[optB88-vdW//rev-vdW-DF2] SiH3SiHSiH3 at Ni-terminated Ni2Si(100) (δ phase, b < a < c axis convention) precovered by 13.4 Si per nm², cell cross-section 1.05 nm^2 (remark: the same calculation in rev-vdW-DF2 missed its lab check on clean surfaces; the surface itself rearranges): formation energy relative to SiH4(g) and H2(g) = -1.20 eV
[DD-PBE0] O2 interstitial in amorphous In-Zn oxide with a cation ratio of In:Zn = 1:1, at a site beside a void where it rests at charge 0 as a triplet O2 molecule, with O bonded to In at 2.58 Å, and O bonded to Zn at 2.19 Å, Fermi level at the conduction band minimum, against O2 gas (remark: a learned potential made the glass; not checked against measurements, and a related check on crystals missed; without dispersion; one site in one model): charged-state formation energy (q = -2) = 0.43 eV
[hybrid DFT (HSE06)] fluorine interstitial close to the amorphous Al2O3/amorphous InGaZn4O7 interface, interface 1, 0.1 Å into a-Al2O3, charge +1: bonded to 1 Al + 1 Zn, charge -1: bonded to 2 Al, EF at VBM of a-InGaZn4O7, against gas-phase F2 molecules (remark: one site in one model; includes a wider rearrangement of the stack; the defect moves or rebonds away from this site; not converged with the cell's size; not checked against measurements): ΔHf (q = +1) = -1.70 eV, ΔHf (q = 0) = -0.77 eV, ΔHf (q = -1) = -0.16 eV
[hybrid DFT (HSE06)] H interstitial near the HfO2/GaN(0001) interface, 5.1 Å into the GaN from interface 2, the N face, (000-1), of GaN against HfO2, bonded to 1 N at charge +1, bonded to 3 Ga at charge -1, Fermi level at the VBM of GaN, against H2 molecules (remark: one site in one model; not checked against measurements): ΔHf (q = +1) = -1.28 eV, ΔHf (q = 0) = 2.99 eV, ΔHf (q = -1) = 4.81 eV